When gaseous GeH2(GeH3) (name: (germyl)dihydridogermanium) is calculated with ωB97M-V//ωB97X-D3(BJ) (remark: not checked against measurements), the IE_v is 8.10 eV, the adiabatic ionization energy is 7.36 eV, the vertical first electron affinity is 1.26 eV, the adiabatic electron affinity is 2.10 eV and the VDE (anion) is 2.74 eV.

When the dissociation of adsorbed HCl into adsorbed Cl and H on Rh(111) is calculated with harmonic transition-state theory on r2SCAN+rVV10//rev-vdW-DF2 (remark: the same calculation in rev-vdW-DF2 missed its lab check on barriers; no saddle was found on the path; the slab's lower magnetic state isn't used), the log10 of the reverse reaction rate per site in s⁻¹ at unit coverages and 300 °C is -0.3 and the log10 of the reactive sticking probability at 300 °C is 0.0.

When the gas-phase electron-impact dissociative ionization PbBr + e⁻ → Pb⁺ + Br + 2e⁻ is calculated with ωB97M-V//ωB97X-D3(BJ) (remark: not checked against measurements), the thermodynamic threshold energy at 0 K is 9.68 eV.

We ran ωB97M-V//r2SCAN+rVV10 on butanethiol adsorbed on H-passivated Si(110) with a single H bonded to every outermost Si atom (1.25 nm² of surface per supercell) (remark: not checked against measurements) and found that its ΔE<sub>ads</sub> for the molecularly adsorbed state (negative = stable) is -0.47 eV.

We ran r²SCAN on a Zn atom (neighbours O at 1.88 and 1.96 Å; H at 1.59 Å; nearest metal Zn at 2.66 Å; 1.59 Å from the defect) at an O vacancy holding two H (charge +2; as one H on metal and a hydroxyl; the missing O was bonded to 1 In and 2 Zn; nearest metals Zn at 1.9 Å, In at 2.2 Å, Zn at 2.4 Å, In at 3.1 Å and Zn at 3.6 Å) in amorphous InGaZnO_x (In/Ga/Zn molar ratio 2/1/3) (remark: not checked against measurements; a learned potential made the glass; without the cell's charged background, about 0.2 eV higher per unit of positive charge; with the core hole its sign may differ) and found that its initial-state Zn 1s core-level shift (CLS) from the mean Zn binding energy in the defect-free film is 1.58 eV and its ΔE<sub>B</sub>(Zn 1s, initial state) with respect to the same site in the defect-free cell is 0.64 eV.

We ran BEEF-vdW on rescaled rev-vdW-DF2 geometries on N at a subsurface interstitial site of Mo(111) (1.9 N atoms/nm², lowest-energy site 2.15–4.3 Å below the surface) (remark: the same calculation in rev-vdW-DF2 missed its lab check on pure metals) and found that its ΔE<sub>abs</sub> for NH<sub>3</sub>(g) → N(abs) + 3/2 H<sub>2</sub>(g) (negative if exothermic) is 1.18 eV and its ΔE relative to on-surface N is 1.69 eV.

When Al,Ti-codoped polar orthorhombic (Pca2_1) HfO<sub>2</sub> with Al on 6.25% and Ti on 3.12% of the cation sites and compensating vacancies on 1.56% of the O sites (zero stress, one Hf<sub>29</sub>Al<sub>2</sub>TiO<sub>63</sub> SQS supercell, coherent switching path through the t-phase) is calculated with HSE06 on r2SCAN+rVV10 geometries (remark: not checked against measurements; the tetragonal structure is distorted), the barrier height for polarization switching is 66.1 meV per formula unit.

When a free-standing (011) film of 8 cation layers cut from monoclinic (P21/c) HfO2 (bare) is calculated with HSE06 on r2SCAN+rVV10 geometries (remark: this method missed its lab check; the k-mesh can miss a band edge), the ionization energy from the bulk VBM averaged over both surfaces is 7.02 eV.

When a Ga atom (bonded to 4 O; 3.32 Å from the defect) at an O vacancy (charge 0; the missing O was bonded to 1 In and 2 Ga; nearest metals Ga at 1.6 Å, Ga at 1.7 Å, In at 2.0 Å, Ga at 3.0 Å and Ga at 3.3 Å) in amorphous InGaZnO_x (In/Ga/Zn molar ratio 1/4/1) is calculated with LAK on r2SCAN geometries (remark: such values missed their lab check; a learned potential made the glass), the nuclear quadrupole coupling constant C_Q of ⁷¹Ga is -17.4 MHz.

We ran r²SCAN on an O atom (bonded to 1 Ga and 2 Zn; 2.68 Å from the defect) at interstitial H (charge -1; as a hydroxyl; nearest metals In at 2.6 Å, In at 2.7 Å, Zn at 2.8 Å, Ga at 2.8 Å and Zn at 3.2 Å) in amorphous InGaZnO_x (In/Ga/Zn molar ratio 2/1/1) (remark: such values missed their lab check; a learned potential made the glass; it may ionize in a larger cell; metals trap two of the electrons, and in HSE06 such forms are almost never as stable as charge +1) and found that its C_Q(¹⁷O) is 5.63 MHz and its asymmetry parameter η of the electric field gradient tensor is 0.46.

We ran r²SCAN on an O atom (bonded to 1 In, 1 Ga and 1 Zn; 3.41 Å from the defect) at interstitial H (charge -1; as a hydroxyl; nearest metals Zn at 2.4 Å, Zn at 2.5 Å, Ga at 2.5 Å, Zn at 2.9 Å and Zn at 3.1 Å) in amorphous InGaZnO<sub>4</sub> generated with a cooling rate of 270 K/ps (remark: not checked against measurements; a learned potential made the glass; metals trap two of the electrons, and in HSE06 such forms are almost never as stable as charge +1; without the cell's charged background, about 0.2 eV higher per unit of positive charge; with the core hole its sign may differ) and found that its initial-state O 1s core-level shift (CLS) from the mean O binding energy in the defect-free film is -0.14 eV and its ΔE<sub>B</sub>(O 1s, initial state) with respect to the same site in the defect-free cell is 0.11 eV.

We ran r2SCAN+rVV10 on the reaction O-H* + Ru(EtCp)2 → O-Ru(EtCp)* + EtCpH (first ligand exchange) on OH-terminated α-Al<sub>2</sub>O<sub>3</sub>(0001) with a bridging-OH coverage of 15.3 per nm² (slab model with a 1.37 nm² lateral cell) and found that its new Ru-O bond length in the product is 2.04 Å.

When Bi-substituted 3C-SiC (F-43m) at a doping level of 1.5×10²¹ atoms/cm³ (3.12% of C lattice positions) (periodic dopants in the neutral charge state, lattice vectors of the r2SCAN-relaxed undoped host, spin-orbit effects omitted) is calculated with HSE06 on r2SCAN geometries (remark: not checked against measurements; the valence band edge is ill-defined), the ΔE on doping of the lowest split VBM level is -0.421 eV, the spectral weight of the lowest VBM-derived level is 58 %, the E<sub>v</sub>(doped) − E<sub>v</sub>(undoped) for the second-lowest sublevel of the split edge is 0.658 eV and the SW of the 2nd-lowest VBM sublevel is 38 %.

When gaseous HfCl(OH) (name: chloro(hydroxo)hafnium) is calculated with ωB97M-V//ωB97X-D3(BJ) (remark: the spin-orbit correction may lower a closed shell slightly too much), the energy change of the cation on relaxation from the neutral geometry is -0.50 eV and the E(anion, optimized) − E(anion, neutral geometry) is -0.11 eV.

When interstitial H in a non-crystalline In-Ga-Zn mixed oxide (In:Ga:Zn = 5:1:6 by moles of metal) (site average, O bonded to 1×In + 3×Zn) is calculated with r²SCAN (remark: a learned potential made the glass; not checked against measurements), the relative energy with respect to the average oxygen site, charge +1 is 0.03 eV.

We ran B3LYP-D4/C-PCM on the fourth transition state in the aqueous cleavage of the Si-O bond of Si(NHSiH3)(OSiH3)(OH)-OSiH3 (a cluster model of silicon oxynitride) by water (helped by H3PO4) (3 further explicit waters, etchant at 1 mol/L, associative path; at this point: Si-O breaks) and found that its Si-O bond distance (bond to the leaving group) is 2.300 Å and its magnitude of the unstable-mode frequency is 102 cm^-1.

We ran r2SCAN on r2SCAN+rVV10 geometries on a surface O atom (bonded to Si, and to Sn of the adsorbate; 0.4 Å below the adsorbate-free surface's top heavy atom) beside the adsorbed product of the step O-Sn(NMe2)3* + H → O-Sn(NMe2)2(NMeCH2)* + H2 (earlier: Sn(NMe2)4 binds at O-H and loses NMe2 as HNMe2) on α-cristobalite SiO2(101) with 4.9 single silanols per nm² (coverage 0.61 per nm²) (remark: the product may have lower forms) and found that its ground-state Bader charge of O is -1.48 e and its q<sub>Bader</sub>(O) with the core hole (hole charge included) is -0.85 e.

When a C atom (bonded to H, 2 C and Sc; C-C 1.41 Å, C-Sc 2.67 Å; one of 6 alike) of gaseous tris(methylcyclopentadienyl)scandium (Sc(MeCp)3) (isolated molecule) is calculated with RPBE ΔSCF on r2SCAN+rVV10 geometries (remark: its lab check passed, but lacked some of these elements), the carbon 1s ionisation energy referred to the vacuum level and calibrated against one measured line is 289.12 eV and the C 1s CLS relative to C coordinated to 4 H in an isolated CH<sub>4</sub> molecule is -1.72 eV.

When the removal of one surface atom as AlF3(g) on F-covered Al(100) at a coverage of 18.9 F atoms/nm², starting from the clean surface (periodic surface cell, 1.27 nm² in area) is calculated with rev-vdW-DF2//r2SCAN+rVV10 (remark: not checked against measurements; a rebuilt layer, which a real surface needn't reach; an upper bound), the removal energy at the easiest site found, with any ligands taken from the surface is 2.14 eV.

We ran r²SCAN on the bcc W(110)/Ta-terminated rocksalt TaN(111)/bcc W(110) heterostructure with a TaN thickness of 11 atomic planes (bottom layer first, near-coincidence cell with 6, 5 and 6 surface unit cells, strain no more than 1.3%, twist angles between neighbouring crystals' close-packed directions θ<sub>1</sub> = 19°, θ<sub>2</sub> = 19°) (remark: an idealized interface) and found that its interlayer spacing between the TaN and the upper W is 2.40 Å, its minimum N–W separation across the TaN/upper W interface is 3.66 Å and its minimum Ta–W separation across the TaN/upper W interface is 2.64 Å.

We ran r2SCAN on HSE06 geometries on Si on N's site next to a vacancy of N in beta-Si3N4 [P63/m] (charge -3, spin 1/2, on the N site with 3 Si at a mean 1.74 Å and the N site with 3 Si at a mean 1.74 Å, about C1 symmetry) and found that its spin population summed over all N atoms is 0.28 electrons and its spin population summed over all Si atoms is 0.72 electrons.

We ran HISS on an O vacancy with added Cl near the interface of amorphous HfO2 on amorphous In3GaZn2O8 (0.1 Å into the amorphous HfO2 from interface 1) (remark: one site in one model; a lower structure may be missing; not checked against measurements) and found that its passivation reaction energy referenced to Cl<sub>2</sub> molecules, with the Fermi level at mid-gap of amorphous In<sub>3</sub>GaZn<sub>2</sub>O<sub>8</sub> (negative = exothermic) is 0.44 eV and its passivation reaction energy at the midgap Fermi level of amorphous In<sub>3</sub>GaZn<sub>2</sub>O<sub>8</sub>, HCl consumed and 1/2 H<sub>2</sub> formed (negative if exothermic) is 1.46 eV.

When the reaction Al(N(CH3)2)(EtCp)* → Al(N(CH3)2)* + (EtCp)* on Al/Ni-terminated NiAl(110) is calculated with RPBE//rev-vdW-DF2 (remark: this method puts whole depositions too far uphill), the ΔE<sub>rxn</sub> (species adsorbed separately) is 0.64 eV.

When the point defect Y<sub>La</sub> in hexagonal lanthanum oxide [P-3m1] (net spin moment: 0 μB for charge 0, 1 μB for charge -1) is calculated with HSE06 (remark: the host also self-traps holes; such values missed their lab check), the full width at half maximum of the emission band at 0 K for hole capture at charge -1 is 0.46 eV.